Calculated properties

Compound & Symmetry & Functional & Mean density of states in a window of roughly ±0.4 eV centred on EF [states/eV per atom] \\
\hline
Pd3InSn2 & P6_3/mmc & revTPSS & 0.513 \\